First-principles data

| Compound | Space group | Case | Method | Remark | Result |
|---|---|---|---|---|---|
| MgRuCuSi | F-43m | - | hybrid DFT (HSE06) | - | density of states within about 0.2 eV of the Fermi level 0.334 states/eV per atom; mean Fermi velocity 8.181 10⁵ m/s |
| Au₂GeSTe₂ | P3m1 | - | M06-SX | - | density of states within about 0.2 eV of the Fermi level 0.298 states/eV per atom |
| Cu3Sn4 | C2/m | - | SG4 | - | density of states within about 0.2 eV of the Fermi level 0.348 states/eV per atom |
| Ta₃Pt | Pm-3n | - | MS2 | - | density of states within about 0.2 eV of the Fermi level 1.165 states/eV per atom |
| YbCo₂ | Fd-3m | +2% isotropic strain within the (001) plane | DFT (PBEsol) | - | density of states within about 0.2 eV of the Fermi level 1.855 states/eV per atom; spin polarisation near the Fermi level -78.61 %; largest spin moment on one atom 1.379 μB; energy relative to the unstrained cell 4.638 meV/atom; mean in-plane stress, positive in tension 2.666 GPa |
| SnSi₅C₂ | Amm2 | - | DFT (r2SCAN) | - | density of states within about 0.2 eV of the Fermi level 0.208 states/eV per atom |
| orthorhombic SrCuO₂ | - | under 5 GPa pressure | LDA+U | - | density of states within about 0.2 eV of the Fermi level 0.167 states/eV per atom |
| Co₄Al₃Ge | P4/mmm | - | hybrid DFT (HSE06) | - | density of states within about 0.2 eV of the Fermi level 0.261 states/eV per atom; spin polarisation near the Fermi level 9.28 %; largest spin moment on one atom 0.976 μB |
| InB₂NSb₂ | Cm | - | DFT (r2SCAN) | doubtful | density of states within about 0.2 eV of the Fermi level 0.147 states/eV per atom |
| Cu₂Si | Fm-3m | - | SCAN | - | density of states within about 0.2 eV of the Fermi level 0.348 states/eV per atom; mean Fermi velocity 11.15 10⁵ m/s |
| YPdP | P6₃/mmc | cell parameters taken from LaPdP | hybrid DFT (HSE06) | - | density of states within about 0.2 eV of the Fermi level 0.270 states/eV per atom |
| YFe₂Si₂ | I4/mmm | - | vdW-DF3-opt2 | - | density of states within about 0.2 eV of the Fermi level 0.929 states/eV per atom |